Compound, Case, Functional, Remark, Electronic energy of the singlet relative to the quintet [eV]
gaseous RuI3⁺, "quintet, cation of: ruthenium triiodide", PBE0-D3(BJ)//ωB97X-D3(BJ), "the singlet is spin-contaminated, so the true gap may differ much; a ground state's spin is unsure", 0.32